DFT results

r2SCAN meta-GGA gives the fluorite CoSi<sub>2</sub> Σ11 (113)[1-10] symmetric tilt boundary with W replacing Co (solute coverage of 2.13 nm⁻²) a shortest W-Si contact of 2.46 Å, a shortest W-Co contact of 2.75 Å, a Bader charge q<sub>B</sub> of the W impurity of 0.12 e and a segregation-induced normal expansion of the grain boundary, relative to the undecorated boundary of 0.14 Å.